We ran r²SCAN on the (213) facet of Rh2TaIn (space group I4/mmm, #139) and found that its surface energy is 1.92 J/m2.
When the (100) surface of L10 CuAu (space group P4/mmm) is calculated with r²SCAN, the work function is 4.67 eV.
We ran r²SCAN on Nb2In4Ga (space group P4/mbm, #127) and found that its shear modulus is 68 GPa and its Young's modulus is 168 GPa.
We ran r²SCAN+rVV10 on MnSbS2Br (space group C2/m, #12) and found that its bulk modulus is 42 GPa.
When Ca7SnNb8F48 (space group Cm, #8) is calculated with r²SCAN, the formation energy is -3.52 eV/atom.
When CuPtO2 (space group Pmna) is calculated with HSE, the computed least direct gap is 2.85 eV.
When Zn8Se7S (space group F-43m, #216) is calculated with r²SCAN, the density is 5.15 g/cm³, the energy above competing phases is 5 meV/atom and the cohesive energy is 2.89 eV/atom.
When BaCd17Zn18Se36 (space group I-42m, #121) is calculated with HSEsol, the computed band gap is 1.76 eV.
We ran r²SCAN on GaTaTe (space group P4/nmm, #129) and found that its density is 9.60 g/cm³, its energy above competing phases is 169 meV/atom, its cohesive energy is 4.60 eV/atom and its states at Fermi level is 0.36 per eV per atom.
When La2PtSi2 (space group C2/m, #12) is calculated with r²SCAN, the density is 7.40 g/cm³, the energy above competing phases is 16 meV/atom, the cohesive energy is 5.64 eV/atom and the states at Fermi level is 0.44 per eV per atom.
When the (131) facet of Mg10Sb2Te7 (space group C2, #5) is calculated with r²SCAN+rVV10, the surface energy is 0.49 J/m2.
When Sc3Hf4N8 (space group R-3m) is calculated with r²SCAN+rVV10, the shear modulus is 119 GPa and the Young's modulus is 303 GPa.
When the (20-1) facet of LiInHfZrS6 (space group C2/c, #15) is calculated with r²SCAN+rVV10, the surface energy is 0.65 J/m2.
When BaLa9Ge2S8 (space group P4/nmm) (pair: Ba La) is calculated with a learned potential, in random cells that it relaxed and DFT didn't, the ordering energy by a learned potential, in cells that it relaxed and DFT didn't is 14 meV per atom.
When Ba3Ni2O6 (space group I4/mmm, #139) is calculated with r²SCAN (remark: the magnetic order is undecided), the largest atomic moment is 0.92 μB, the magnetisation is 0.00 T, the size of the spin polarisation at Fermi level is 0.00 % and the lead of parallel spins over the best other order is -3 meV per magnetic atom.
We ran r²SCAN on K8Pb8O11 (space group P2, #3) (no spin) and found that its formation energy is -1.33 eV/atom.
We ran r²SCAN+rVV10 on Cs7Ca2H11 (space group I4/mmm, #139) and found that its bulk modulus is 15 GPa.
When BaZr4N6 (space group Cmcm, #63) is calculated with HSE, the computed band gap is 1.26 eV.
When Zr7VFeNi7As8 (space group Pm) is calculated with r²SCAN, the net magnetic moment is 0.00 μB/atom.
When KLi2TaSi4O12 (space group C2, #5) is calculated with r²SCAN, the computed least direct gap is 5.49 eV.
We ran LDA on Pt5PbBi (space group I4/mmm, #139) and found that its bulk modulus is 195 GPa.
We ran r²SCAN on Ca2YB2N4Cl (space group P-3m1, #164) and found that its shear modulus is 30 GPa and its Young's modulus is 79 GPa.
When CaHf2GeO7 (space group Cmcm, #63) is calculated with HSE, the computed least direct gap is 6.26 eV and the computed band gap with spin-orbit coupling is 6.13 eV.
We ran r²SCAN on the (001) facet of Ta7Ni18Pd3 (space group Pmmn, #59) (no spin) and found that its surface energy is 2.08 J/m2.
We ran derived from a search for surface states (r²SCAN) on SrSi4O9 (space group Ama2, #40) and found that its share of the crystal's semilocal gap that the face keeps is 93 %.
When the (11-1) facet of α-tetraselenium tetranitride is calculated with r²SCAN+rVV10, the surface energy is 0.18 J/m2.
When the (01-15) facet of Cu4S3 (space group R-3m, #166) is calculated with r²SCAN, the surface energy is 0.36 J/m2.
When Ti10O13 (space group C2/m, #12) is calculated with r²SCAN, the density is 4.91 g/cm³, the energy above competing phases is 38 meV/atom, the cohesive energy is 6.64 eV/atom and the states at Fermi level is 0.27 per eV per atom.
When HfW4C5 (space group P63/mmc) is calculated with r²SCAN, the shear modulus is 265 GPa and the Young's modulus is 641 GPa.
We ran r²SCAN on NiPd (space group R-3m, #166) and found that its volume is 13.0 Å³/atom.
We ran r²SCAN+rVV10 on Cd4Al6Te13 (space group I-43m, #217) and found that its volume is 37.3 Å³/atom.
When KZr2Ir2Pt2AlAs2 (space group R-3m, #166) is calculated with r²SCAN, the formation energy is -0.92 eV/atom.